Computed values

r²SCAN with HSE06's shift run on a-(In2O3)0.639(ZnO)0.246(ZrO2)0.115 (remark: a learned potential made the glass) finished: RI at 633 nm = 2.133
DFT (r2SCAN) run on a-Si0.75La0.19B0.06O0.495N0.92 (remark: a learned potential made the glass) finished: εs = 10.7
a learned potential run on a-Ge8As27Sb23Te34.4Se7.6 finished: mass per unit volume = 5.474 g/cm3, number density of atoms = 31.71 atoms/nm³, mean coordination number ⟨r⟩ = 2.905
r²SCAN with HSE06's shift run on a-Si0.7Zr0.21B0.09O1.521N0.29 (remark: a learned potential made the glass) finished: computed Eg (Tauc) = 4.39 eV, RI at 633 nm = 1.711
DFT (r2SCAN) run on a-(HfO2)0.942(Y2O3)0.058 (remark: a learned potential made the glass) finished: εs = 20.2
DFT (r2SCAN) run on a-(Sc2O3)0.5(Y2O3)0.5 (remark: a learned potential made the glass) finished: εs = 19.3
r²SCAN+rVV10 run on a-(Ta2O5)0.53(Al2O3)0.47 (remark: a learned potential made the glass) finished: density (d) = 6.063 g/cm3, E = 115 GPa, mean cation coordination number = 5.15, mean bond length = 1.897 Å, energy of formation = -3.09 eV atom⁻¹
r²SCAN with HSE06's shift run on amorphous Ti71Ge18Nb11 oxide (remark: a learned potential made the glass) finished: computed Eg (Tauc) = 4.17 eV, RI at 633 nm = 2.233
DFT (r2SCAN) run on amorphous Al66Hf23Zr11 oxide (remark: a learned potential made the glass) finished: εs = 12.1
a learned potential run on amorphous As18Si11Te58.2Se12.8 finished: mass per unit volume = 4.891 g/cm3, number density of atoms = 29.17 atoms/nm³, mean coordination number ⟨r⟩ = 2.51
DFT (r2SCAN) run on amorphous Co81W5B14 alloy (remark: a learned potential made the glass) finished: density (d) = 9.367 g/cm3, mean coordination = 12.3, mean bond length = 2.446 Å, energy of formation = 0.0876 eV atom⁻¹
r²SCAN with HSE06's shift run on a-(ZrO2)0.64(SiO2)0.36 (remark: a learned potential made the glass) finished: computed Eg (Tauc) = 5.36 eV, RI at 633 nm = 1.948
r²SCAN+rVV10 run on a-(HfO2)0.427(ZrO2)0.354(Al2O3)0.122(Y2O3)0.098 (remark: a learned potential made the glass) finished: density (d) = 6.417 g/cm3, E = 133 GPa, mean cation coordination number = 5.92, mean bond length = 2.095 Å, energy of formation = -3.64 eV atom⁻¹
r²SCAN with HSE06's shift run on a-Ge45As17Se38 (remark: a learned potential made the glass) finished: RI at 1550 nm = 3.843
r²SCAN with HSE06's shift run on a-Hf0.82Zr0.18O1.505N0.33 (remark: a learned potential made the glass) finished: computed Eg (Tauc) = 3.84 eV, RI at 633 nm = 2.244
DFT (r2SCAN) run on a-(ZnO)0.693(In2O3)0.222(Al2O3)0.085 (remark: a learned potential made the glass) finished: εs = 13.6
r²SCAN with HSE06's shift run on a-Ge16Sb19Te22S43 (remark: a learned potential made the glass) finished: RI at 1550 nm = 2.958
r²SCAN with HSE06's shift run on a-Al0.44Hf0.24Sc0.21Y0.11O0.986N0.423 (remark: a learned potential made the glass) finished: computed Eg (Tauc) = 4.14 eV, RI at 633 nm = 2.079
DFT (r2SCAN) run on a-(La2O3)0.77(MgO)0.23 (remark: a learned potential made the glass) finished: εs = 27.7
r²SCAN with HSE06's shift run on a-(SiO2)0.456(Al2O3)0.222(TiO2)0.278(P2O5)0.044 (remark: a learned potential made the glass) finished: computed Eg (Tauc) = 4.61 eV, RI at 633 nm = 1.682
r²SCAN+rVV10 run on a-(HfO2)0.707(Al2O3)0.22(TiO2)0.073 (remark: a learned potential made the glass) finished: density (d) = 7.299 g/cm3, E = 148 GPa, mean cation coordination number = 5.70, mean bond length = 2.012 Å, energy of formation = -3.53 eV atom⁻¹
r²SCAN with HSE06's shift run on a-(In2O3)0.575(WO3)0.333(Ga2O3)0.092 (remark: a learned potential made the glass) finished: computed Eg (Tauc) = 3.41 eV, RI at 633 nm = 2.082
DFT (r2SCAN) run on a-(HfO2)0.693(Lu2O3)0.307 (remark: a learned potential made the glass) finished: εs = 17.0
DFT (r2SCAN) run on a-(ZrO2)0.53(HfO2)0.47 (remark: a learned potential made the glass) finished: εs = 21.0